Calculated properties

When the aqueous conversion of [Sn(C3H4N2)2(H2O)2]²⁺ (distorted seesaw, singlet, ligand bound by 2 ring N, protonated at ring N ×2) to [Sn(C3H4N2)2(H2O)]²⁺ (trigonal pyramidal, singlet, ligand bound by 2 ring N, protonated at ring N ×2) (balanced by liquid water; ligand, in any protonation state: imidazole) is calculated with r2SCAN-D4/SMD//B3LYP-D4 with no outer waters (remark: not checked against measurements), the standard Gibbs energy change at 25 °C is 7.4 kJ/mol. When the aqueous conversion of [Pb(C2H7NO)(OH)(H2O)]⁺ (seesaw, singlet, ligand bound by 1 alcohol OH and 1 amine N, protonated at coordinated alcohol O) to [Pb(C2H7NO)(OH)(H2O)2]⁺ (seesaw, singlet, ligand bound by 1 amine N, protonated at alcohol O) (balanced by liquid water; ligand, in any protonation state: ethanolamine) is calculated with ωB97M-V/SMD//B3LYP-D4 with 12 explicit outer waters and a learned potential's vibrations (remark: not checked against measurements; unsure by about 10 kJ/mol), the standard Gibbs energy change at 25 °C is 20.0 kJ/mol.